transition state 2 for aqueous-phase rupture of the Sn–O bond by F⁻ in a Sn(OH)-OSnOH cluster representing SnO, 3 further explicit waters, etchant at 1 mol/L, a path on which the metal first binds the new group; at this point: Sn-O breaks by B3LYP-D4/C-PCM => length of the Sn–O bond to the leaving group 3.273 Å, imaginary-mode frequency ν_i (magnitude) 45 cm⁻¹
transition state for aqueous cleavage of the Sn-O bond in the Sn(OH)F₂-OSn(OH)₃ cluster model of SnO₂ by OH⁻, 3 further explicit waters, etchant at 1 mol/L, hydrolysis; at this point: Sn-O breaks by B3LYP-D4/C-PCM => length of the Sn–O bond to the leaving group 3.133 Å, imaginary-mode frequency ν_i (magnitude) 58 cm⁻¹
transition state 4 for HF₂⁻-mediated Sn-O bond scission in Sn(OH)₃-OSn(OH)₃, a cluster model of SnO₂, in aqueous solution, no further explicit waters, etchant at 1 mol/L, a path on which the metal first binds the new group; at this point: Sn-O breaks by B3LYP-D4/C-PCM => length of the Sn–O bond to the leaving group 3.414 Å, imaginary-mode frequency ν_i (magnitude) 68 cm⁻¹
the gas-phase protolysis SnCl2 + CH3CH(CH3)OH → Sn(CH3CH(CH3)O)Cl + HCl by ωB97X-D3(BJ) => length of the new tin–oxygen bond in the first reaction product 1.95 Å, first-product Mayer bond order for the newly created Sn–O bond 0.98, Hirshfeld charge q(Sn) in the first product 0.50 e, length of the newly formed H–Cl bond in the second product 1.28 Å, Mayer's bond order for the new hydrogen-chlorine bond in the second-listed product 0.99
second TS in HF-induced cleavage of the Sn-O bond of SnF₃-OSi(OH)₃ in water (cluster model of an Sn silicate), 3 further explicit waters, etchant at 1 mol/L, a path on which the metal first binds the new group; at this point: H transfer by B3LYP-D4/C-PCM => length of the Sn–O bond to the leaving group 2.120 Å, imaginary-mode frequency ν_i (magnitude) 300 cm⁻¹